wurtzite aluminum nitride, defect pair of substitutional O on the N site and substitutional Si on the Al site, defect charge 0, Cs point symmetry by HSE06 at r²SCAN's lattice => mean O–Al distance (defect O to 3 Al neighbours) 1.795 Å, mean Si–N distance (defect Si to 3 N neighbours) 1.848 Å